First-principles data

Task: estimate the MACE-MPA-0 (machine-learned potential) result for SnZr3O8 [I-42m].
Answer: ΔH_mix relative to SnO2 (P42/nmc) and ZrO2 (P42/nmc) -10.37 meV/atom

Task: estimate the GGA-PBE result for Sn3ZrO8 [I-42m] (remark: doubtful: the cell and its end members may not have kept one structure).
Answer: ΔH_mix relative to SnO2 (P42/nmc) and ZrO2 (P42/nmc) -7.123 meV/atom